DFT results

At the r²SCAN level, rhombohedral Ca2 Li2 O4 Sr1 (R3m, no. 160) shows a formation energy of -2.71 eV/atom.
According to r²SCAN+U, orthorhombic K2 Li1 O9 V3 (Pna2_1, no. 33) has a formation energy of -2.38 eV/atom.
At the r²SCAN level, triclinic O4 U1 Zr1 (P-1, no. 2) shows a formation energy of -3.66 eV/atom.
At the GGA-PBE level, NiBeSi (F-43m) shows a magnetic moment of 0.00 μB/atom.